Task: estimate the DFT (LDA) result for a (0 0 1) slab of yttrium mononitride (YN) (space group Fm-3m, cubic) (14.5 Å thick layer).
Answer: E_vac − E_VBM 3.49 eV

Task: estimate the DFT (r2SCAN) result for ScGaAlInO6 (space group R3).
Answer: compression modulus 208 GPa